Simulation summary

According to DFT-r2SCAN, Zr4InGeN2 (space group P-6m2) has an E_form of -1.25 eV atom⁻¹.
According to DFT-r2SCAN, orthorhombic Y6ZnS4 (space group Cmcm, No. 63) has a mean net atomic charge of Y from Bader analysis of 1.53 e, a mean net atomic charge of Zn from Bader analysis of -2.25 e and a mean net atomic charge of S from Bader analysis of -1.73 e.
At the DFT-HSE06 level, trigonal calcium metatantalate (CaTa2O6) (space group P-31m, No. 162) shows a theoretical energy gap of 5.85 eV. Experiment gives CaTa2O6 (phase not stated) a band gap of 4.0 eV.
At the r2SCAN+rVV10 shifted to the HSE06 gap level, cubic Rb6BaBr8 (space group Fm-3m, No. 225) shows an absorption threshold for vertical transitions at α = 10 μm⁻¹ of 6.45 eV, a coefficient of direct absorption for 589 nm light of 0.00 per μm and an ideal solar cell efficiency for a 0.5 μm thick absorber with direct absorption only of 0.0 %.